crystal, space group, system, functional, remark, result
step in which adsorbed CH3C(C)CHCCH3 and adsorbed O react to give adsorbed CH3C(C)CHCCH2 and adsorbed OH on Ru(0001), -, -, optB88-vdW//rev-vdW-DF2, not checked against measurements, reaction energy (each species adsorbed separately) 0.47 eV
amorphous Al2O3 with 7.2 OH per nm², -, "reaction Mo(CO)6 → Mo(CO)5* + CO at a full inhibitor layer of 2,2,6,6-tetramethyl-3,5-heptanedione (enol) (bound by Hthd + OH* → C11H19O2* + H2O; 1.8 per nm²), 1.11 nm² cell, gas at 10 Pa", transition-state theory on optB88-vdW//r2SCAN+rVV10, "not checked against measurements; a structure isn't fully relaxed; from a constrained structure, not a true saddle; one patch of a glass that a learned potential made; the final products' energy is unknown; the slab has a lower form; with estimated vibrations", "log10 of the net rate per site in s⁻¹, ignoring competing reactions (150 °C) -52.1; log10 of the net rate per site in s⁻¹, ignoring competing reactions (250 °C) -42.2; log10 of the net rate per site in s⁻¹, ignoring competing reactions (350 °C) -35.5"
"Ti–Au pair (neutral atoms, isolated)", -, lowest unrestricted SCF solution located, scalar-relativistic r2SCAN, -, net number of unpaired spins (2.2 Å apart) 3
InAs (F-43m) with Se on 3.7% of the As sites (6.6×10²⁰ cm⁻³), -, "periodic array of neutral dopants, at the undoped r2SCAN+rVV10 lattice, no spin-orbit coupling", HSE06 on r2SCAN geometries, not checked against measurements; the sampled k-points may miss some valleys, Fermi level above the conduction band edge (undoped host with as many electrons in jellium) 1.402 eV
the gas-phase dissociative ionization e⁻ + SnMe(NMe2) → SnMe + NMe2⁺ + 2 e⁻, -, -, r2SCAN-D4//ωB97X-D3(BJ), "not checked against measurements; a ground state's spin is unsure; the ion is taken intact, though it has a lower isomer", thermochemical threshold energy at 0 K 11.18 eV
amorphous In-Ga-Zn-O (In:Ga:Zn = 2:1:1), -, "In atom (bonded to 6 O; 3.24 Å from the defect) at an O vacancy holding two H (charge 0; as two H on metals; the missing O was bonded to 1 In, 1 Ga and 1 Zn; nearest metals Zn at 1.5 Å, Ga at 2.0 Å, In at 2.2 Å, Ga at 2.8 Å and Zn at 3.7 Å)", HSE06 on r2SCAN geometries, "such values missed their lab check, which had only other elements; a learned potential made the glass", quadrupole coupling C_Q of ¹¹⁵In 204 MHz
bare Mo(110) against amorphous Si3N4 having 4.3 NH2 and 4.3 NH sites per nm², -, "initial uptake of MoOF4 after the inhibitor (dimethylamino)trimethylsilane (100 Pa; a full layer wherever it stays), precursor supplied at 10 Pa", transition-state theory on optB88-vdW//r2SCAN+rVV10 (no better than guessing on published processes), "r2SCAN+rVV10 missed its lab check on sticking probabilities; first steps on ideal surfaces, not a film's selectivity; one patch of a glass that a learned potential made; the slab has a lower form; this approach missed its lab check on selectivity; uptake on Mo(110) may be too high", log10 of the uptake rate on Mo(110) over that on Si3N4 (250 °C) 0.0; log10 of the uptake rate on Mo(110) over that on Si3N4 (400 °C) 0.0; log10 of the uptake rate on Mo(110) over that on Si3N4 (550 °C) 0.0
gas-phase reaction SnH3(NEtMe) → SnH3 + NEtMe, -, -, a collision-limit estimate on r2SCAN-D4//PBE0-D3(BJ), not checked against measurements, log10 of an upper bound on the high-pressure rate constant in s⁻¹ (200 °C) -5.7; log10 of an upper bound on the high-pressure rate constant in s⁻¹ (300 °C) -1.5; log10 of an upper bound on the high-pressure rate constant in s⁻¹ (400 °C) 1.5
amorphous In-Ga-Zn oxide (In:Ga:Zn = 2:3:1), -, "O atom (bonded to 1 In, 1 Ga and 1 Zn at 1.83 to 2.12 Å), defect-free, quenched sample 2", LAK on r2SCAN geometries, such values missed their lab check; a learned potential made the glass, quadrupole coupling C_Q of ¹⁷O 4.49 MHz
clean anatase TiO2(101), -, "etch step CF4(g) → CF3 (on 1 O) + F (on 1 Ti) (CF4 breaking its C-F bond), 1.16 nm^2 surface supercell", r2SCAN+rVV10, not checked against measurements, activation barrier (from the adsorbed state) 2.37 eV; transition-state energy (relative to the separated reactants) 2.06 eV; reverse barrier 3.43 eV; overall barrier (largest rise from any state to a later one) 2.37 eV
diamond cubic Si, "Fd-3m, no. 227", "substitutional Sc atom, charge 0, spin 1/2, about Cs symmetry, nucleus: Si with 4 Si at 2.32 to 2.36 Å, 2.32 Å from the atom with the most spin", PBEsol on HSE06 geometries, sensitive to the k-mesh, net spin on the atom (in its Voronoi cell) 0.018 electrons
ferroelectric LiTaO3, "R3c, no. 161", "substitutional W impurity at the Li site, growth conditions chosen to minimise the dopant's formation energy, chemical potentials of 0 eV (W) and -2.28 eV (Li) referenced to the elements", r2SCAN with HSE06 band edges, an unsure finite-size correction; not checked against measurements, formation energy with Fermi level at valence band top (charge +5) -15.86 eV; formation energy with Fermi level in mid gap -2.26 eV
fourth transition state in the aqueous cleavage of the Si-N bond of Si(NH2)3-NHSiF3 (a cluster model of silicon nitride) by HF, -, "3 further explicit waters, etchant at 1 mol/L, associative path; at this point: Si-N breaks", B3LYP-D4/C-PCM, -, Si-N distance (bond to the leaving group) 3.008 Å; magnitude of the imaginary frequency 52 cm-1
inward diffusion of B at the Mo(110) surface, -, "1.8 B atoms/nm², from its most stable site on the surface to that up to 2.15 Å deep", RPBE + harmonic transition-state theory on rescaled rev-vdW-DF2 geometries and vibrations, not checked against measurements, log10 of the rate constant in s⁻¹ (200 °C) 2.1; log10 of the rate constant in s⁻¹ (300 °C) 4.0; log10 of the rate constant in s⁻¹ (400 °C) 5.3
"Cl + Al(CH3)2Cl → HCl + Al(CH2)(CH3)Cl (abstraction, gas phase)", -, -, PBE0-D3(BJ)//ωB97X-D3(BJ), the same calculation in ωB97M-V missed its lab check on activation energies; the saddle lies below the separated products, "activation enthalpy at 298 K (from separated reactants, doublet path) -48.4 kJ/mol"
amorphous SiO2 bearing 4.1 OH groups per square nanometer, -, "N atom (bonded to 2 C and Al, and to Si of the surface) of intact adsorbed Al(NMe2)3, adsorbate coverage of 0.69 per nm²", HSE06 ΔSCF on r2SCAN+rVV10 geometries, "its lab check passed, but had no case like this; one small patch, and a learned potential made the glass; the surface is metastable, as it has a lower form; at best metastable, as a reacted form is lower", "core-level N 1s binding energy (from the vacuum level of the adsorbate-free surface, calibrated to one measured line) 404.38 eV"